First-principles data

crystal & system & method & remark & share of the conduction band minimum on layer 5 from the bottom [%] & share of the conduction band minimum on layer 6 from the bottom [%] \\
\hline
MoS$_2$ 6-layer with stacking sequence AbA/BcB/CaC/BcB/AbA/BcB & bottom-up stacking notation, uppercase anions & r²SCAN+rVV10 & not checked against measurements & 100 & 0.00 \\